DFT results

OH-covered bixbyite Y₂O₃(111), bridging OH site density 3.1 per nm², reaction O-H* + TiCl4 → O-TiCl3* + HCl (first ligand exchange), surface cell area 1.94 nm²
functional: HSE06-D3(BJ)//r2SCAN+rVV10
remark: not checked against measurements; other bonds change too
energy change on going from the separated reactants to the separated products: -2.41 eV
energy of desorption of the gaseous product: 0.35 eV

CH₂CO(ads) → CH₂(ads) + CO(ads) on Rh(100)
functional: RPBE//rev-vdW-DF2
remark: not checked against measurements
reaction energy at infinite separation of the adsorbed species: -0.55 eV

dissociation of adsorbed Si₃H₈ into adsorbed SiH₃SiHSiH₃ and adsorbed H on Ni-terminated δ-Ni₂Si(100), axes ordered b < a < c, at a CH₂CHCH₂ precoverage of 2.9 nm⁻², 1.05 nm² surface supercell
functional: rev-vdW-DF2
remark: not checked against measurements; the layer rearranges into a higher form than its reference, and a lower one may exist; an adsorbate has partly split; it may split as it lands; an adsorbed state may be short-lived
reaction energy at infinite separation of the adsorbed species: -0.13 eV

dissociation of adsorbed HI into adsorbed H and I on Si-terminated ZrSi₂(021), lattice axes ordered c < a < b
functional: r2SCAN+rVV10//rev-vdW-DF2
remark: not checked against measurements
reaction energy at infinite separation of the adsorbed species: -2.20 eV

the reaction CH3CH2OH* → CH3CH2O* + H* on Ru(0001) precovered with 2.5 acac per nm², 1.59 nm² cell, acac: acetylacetonate
functional: r2SCAN+rVV10//rev-vdW-DF2
remark: not checked against measurements; an adsorbed state may be short-lived
reaction energy at infinite separation of the adsorbed species: -0.21 eV

N-adatom-decorated AlN(0001)-(2×2) covered with H apart from the reacting site, reaction SiH3* + H* → SiH4(g) (recombinative desorption) at an adatom and the nearest rest atom (N-SiH3 and Al-H), surface cell area 1.00 nm²
functional: RPBE//r2SCAN+rVV10
remark: not checked against measurements
reaction energy with products at infinite separation: 2.78 eV
ΔEr to the adsorbed product state, prior to desorption: 2.74 eV
energy of desorption of the gaseous product: 0.04 eV

SiO₂(101) surface (α-cristobalite) bearing 4.9 OH/nm² as single silanols, reaction O-VO(OiPr)2* + O → O-VO(OiPr)(OCMe2)* + OH (hydrogen abstraction by a radical; following O-H* + VO(OiPr)3 → O-VO(OiPr)2* + iPrOH; the grafted V is bonded to one O of the surface), surface cell area 1.63 nm²
functional: ωB97M-V//r2SCAN+rVV10
remark: not checked against measurements
energy change on going from the separated reactants to the separated products: -1.98 eV

hydroxylated β-Ga2O3(010), with 5.8 terminal OH and 5.8 bridging OH per nm², reaction O-Sn(iPr)(NMe2)2* + H2O → O-Sn(iPr)(NMe2)(OH)* + HNMe2 (co-reactant's ligand exchange; following O-H* + Sn(iPr)(NMe2)3 → O-Sn(iPr)(NMe2)2* + HNMe2; the grafted Sn is bonded to one O and two OH of the surface), 1.37 nm² cell
functional: RPBE//r2SCAN+rVV10
remark: not checked against measurements; other bonds change too; the reference surface relaxed to a lower form
energy change on going from the separated reactants to the separated products: -1.05 eV
energy of desorption of the gaseous product: -0.56 eV

a-SiO₂ (1 OH per 6 Si, Si₃₆O₇₅H₆ supercell), reaction Si-OH + H2S → Si-SH + H2O of one molecule with one Si-OH bond, at one 1.61 Å bond selected for a low transition-state energy, attacked Si coordinated by 4 O, leaving O by 1 H and 1 Si, Si–O–H angle 119°
functional: r2SCAN on r2SCAN+rVV10 geometries
remark: the same calculation in r2SCAN+rVV10 missed its lab check on reaction energies; the glass is a bond-switching model
reaction energy (relative to the gas-phase molecule and pristine glass, by-product in the gas phase, negative if exothermic): 0.77 eV

Al(CH₂CHCH₂)I₂(a) → Al(CH₂CHCH₂)I(a) + I(a) on the Al-terminated (100) face of NiAl
functional: r2SCAN+rVV10//rev-vdW-DF2
remark: this method puts whole depositions too far uphill
reaction energy at infinite separation of the adsorbed species: -0.13 eV

decomposition of chemisorbed or physisorbed Al(CH₃)₂F to surface-bound Al(CH₃)₂ and F on Al/Ru-terminated RuAl(110)
functional: optB88-vdW//rev-vdW-DF2
remark: this method puts whole depositions too far uphill
reaction energy at infinite separation of the adsorbed species: 0.59 eV

non-crystalline HfSiO₄, reaction Si-O + H2S → Si-SH + H-O of one molecule with one Si-O bond, at one 1.63 Å bond between the attacked Si (bonded to 4 O) and the leaving O (bonded to 1 Si and 1 Hf, bond angle 121°), selected for its low transition state
functional: rev-vdW-DF2 on r2SCAN+rVV10 geometries
remark: the same calculation in r2SCAN+rVV10 missed its lab check on reaction energies; a learned potential made the glass; other bonds change too; the search is unsure in glasses with a metal
reaction energy ΔE referenced to the isolated molecule and the bare glass, negative if favorable: 0.18 eV

AlH₂I(a) → AlH₂(a) + I(a) on the Al-terminated (10-11) face of Ni₂Al₃
functional: RPBE//rev-vdW-DF2
remark: this method puts whole depositions too far uphill
reaction energy at infinite separation of the adsorbed species: -0.18 eV

W(110) with 3.5×10¹⁴ F/cm² on its terrace, etch step *WF5 + *F → WF6(g) (the W is an adatom, and takes F from the terrace), surface unit cell of 1.13 nm²
functional: rev-vdW-DF2//r2SCAN+rVV10
remark: not checked against measurements
ΔE_rxn (to separated products): 3.10 eV
energy of reaction forming the adsorbed product, lowest-energy structure found: 1.37 eV
energy cost of releasing the gaseous product from its lowest adsorbed form found: 1.74 eV

C₂H₅* → C₂H₄* + H* step on the (001) face of Al/Cu-terminated η2-CuAl, indexed with b < c < a
functional: optB88-vdW//rev-vdW-DF2
remark: not checked against measurements
reaction energy at infinite separation of the adsorbed species: 0.04 eV

ZnF₂(110) slab with one more ZnF₂ unit, ligand transfer F* + AlCl(CH3)2 → Cl* + AlF(CH3)2, which hands Cl to the added Zn atom (originally bonded to 5 F), surface unit cell of 1.65 nm²
functional: r2SCAN+rVV10
remark: not checked against measurements; the product has a lower form
energy change of reaction, separated reactants to products after desorption: -0.19 eV
ΔE_des of the gaseous product: 2.24 eV

the reaction CH3CH2C* → CH3CHC* + H* on Al/Cu-terminated θ-CuAl2(101)
functional: RPBE//rev-vdW-DF2
remark: not checked against measurements
reaction energy at infinite separation of the adsorbed species: 0.09 eV

N₂H₄* → NH₂NH* + H* on acac-precovered Ir(111) (3.1 acac/nm²), 1.61 nm² cell, acac: acetylacetonate
functional: optB88-vdW//rev-vdW-DF2
remark: not checked against measurements; the layer rearranges into a higher form than its reference, and a lower one may exist; the layer rearranges into a lower form than its reference; the layer has a lower arrangement that the search missed; the search may have missed a lower arrangement of the layer
reaction energy at infinite separation of the adsorbed species: 0.37 eV

Si(CH₃)₃(ads) → Si(CH₃)₂(ads) + CH₃(ads) on Pt(111)
functional: r2SCAN+rVV10//rev-vdW-DF2
remark: not checked against measurements
reaction energy at infinite separation of the adsorbed species: -0.69 eV

amorphous LaAlO3, reaction Al-O + HCl → Al-Cl + H-O of one molecule with one Al-O bond, at one 1.79 Å bond picked as typical, with the attacked Al bonded to 4 O, and the leaving O to 2 Al and 1 La at angles of 93° and 126° to the bond
functional: rev-vdW-DF2 on r2SCAN+rVV10 geometries
remark: the same calculation in r2SCAN+rVV10 missed its lab check on reaction energies; a learned potential made the glass; other bonds change too; the search is unsure in glasses with a metal; the molecule falls apart with no barrier; the attacked bond doesn't fully break
reaction energy ΔE referenced to the isolated molecule and the bare glass, negative if favorable: 0.81 eV

H-free a-SiO_xC_y with 9 at.% C (cell composition Si₄₂C₁₀O₆₄), reaction Si-C + H2S → Si-SH + H-C of one molecule with one Si-C bond, for cleavage of one typical Si–C bond of length 1.88 Å, Si center bound to 2 O and 2 C, departing C bound to 4 Si, angles at C of 87°, 109° and 139° to the bond
functional: r2SCAN+rVV10
remark: this method missed its lab check on reaction energies; the glass is a bond-switching model
reaction energy ΔE referenced to the isolated molecule and the bare glass, negative if favorable: 1.24 eV

dimerized Si(100)-(2×1) with one terminal Si-H bond per dimer atom, etch step (*Si)2(*SiH)SiH + H(g) → (*Si)(*SiH)SiH2 + *Si• (H• breaking the Si-Si back bond; biaxially strained by +2%), 1.23 nm² supercell
functional: rev-vdW-DF2//r2SCAN+rVV10
remark: not checked against measurements
reaction energy ΔEr (product relative to isolated reactants): -1.10 eV

the reaction SiCl2F2* → SiCl2F* + F* on Ni/Si-terminated NiSi(010) (axes b < a < c)
functional: r2SCAN+rVV10//rev-vdW-DF2
remark: not checked against measurements
reaction energy at infinite separation of the adsorbed species: -1.13 eV

MoO₂(CH₃)I(ads) → MoO₂I(ads) + CH₃(ads) on Mo(111)
functional: optB88-vdW//rev-vdW-DF2
remark: this method puts whole depositions too far uphill; a pose with a barely broken bond is lower
reaction energy at infinite separation of the adsorbed species: -0.37 eV